First-principles data

- Sc-Zr-Fe compound ScZr2Fe, film, in (001) orientation,, about 8 Å thick (on the ordered crystal's own axes), with Ru for the outermost Fe: HSE06 density of states within about 0.2 eV of the Fermi energy 0.891 states/eV per atom
- chromium vanadium molybdenum nitride CrV2MoN4 (No. 156): BEEF-vdW density of states within about 0.2 eV of the Fermi energy 0.453 states/eV per atom
- Y-Rh-Pd-In compound YRhPdIn (No. 216), (110) slab, 7.0 Å film: PBEsol density of states within about 0.2 eV of the Fermi energy 0.676 states/eV per atom
- MgPdGa, (10-10) film, about 8 Å thick (on the ordered crystal's own axes), with Al for the outermost Ga: MS0 density of states within about 0.2 eV of the Fermi energy 0.430 states/eV per atom
- Ti-Pd compound Ti3Pd2 (No. 123), (110) slab, 6.0 Å film: r²SCAN+rVV10 density of states within about 0.2 eV of the Fermi energy 0.977 states/eV per atom, spin polarization near EF 26.25 %, largest single-site spin moment (m_max) 1.155 μ_B
- ScZr2Zn6, (10-10) film, about 13 Å thick ({11-20} on the underlying hexagonal axes), with In for the outermost Zn: HISS density of states within about 0.2 eV of the Fermi energy 0.498 states/eV per atom
- ScCoBN (P4/nmm), (100) surface, 6.6 Å film: r2SCAN density of states within about 0.2 eV of the Fermi energy 0.372 states/eV per atom
- TiTaWRu (P4mm), (110) surface, 13.3 Å film: HSE06 density of states within about 0.2 eV of the Fermi energy 0.631 states/eV per atom